Simulation summary

| Crystal | Case | Theory | Remark | Highest harmonic wavenumber of H [cm-1] | Bader charge of H [e] |
|---|---|---|---|---|---|
| interstitial H in amorphous InGaZnO4 (cooled at 3 K/ps) | charge -1, with H bonded to Ga at 1.58 Å, Zn at 2.04 Å, and 2.35 Å from the nearest O | r²SCAN | a learned potential made the glass; this method's wavenumbers just missed their lab check | 1760 | -0.42 |